First-principles data

[HSE06] Co1 Rh4 Si2 (R-3m), uud state: largest single-site spin moment (m_max) = 2.233 μB
[LDA (VWN)] I1 S1 Sm1 (R-3m): largest single-site spin moment (m_max) = 5.337 μB
[MN12-SX] Ba3 Cr1 O9 Ta2 (P-3m1), +2% strain applied along the [0001] axis: largest single-site spin moment (m_max) = 2.807 μB
[LDA] Ba1 Cu3 O4 (Cmmm) (remark: doubtful): largest single-site spin moment (m_max) = 0.000 μB
[EV93] NaTbSe2 (R-3m), -1.5% biaxial strain in the (11-20) plane: largest single-site spin moment (m_max) = 5.757 μB
[LDA] Cr1 Rh2 Se4 (C2/m), uud state: largest single-site spin moment (m_max) = 2.361 μB
[LDA+U] Se1 V1 (Cmcm): largest single-site spin moment (m_max) = 2.560 μB
[SCAN] Br6 Cd1 Cr1 K1 (P312): largest single-site spin moment (m_max) = 2.961 μB
[r²SCAN] Cr1 Ga2 O8 Te1 (Cmmm), +1.2% isotropic strain within the (001) plane: largest single-site spin moment (m_max) = 2.132 μB, average in-plane stress (tensile positive) = 4.490 GPa
[r²SCAN] Lu2 Nb1 O7 Ti1 (Cm): largest single-site spin moment (m_max) = 0.470 μB
[HSE06] F6 In1 Sb1 V1 (P3), uud state: largest single-site spin moment (m_max) = 2.692 μB, E − E(FM start) = -0.220 meV per V atom
[HISS] Cu1 Mo1 O4 (C2/c): largest single-site spin moment (m_max) = 0.803 μB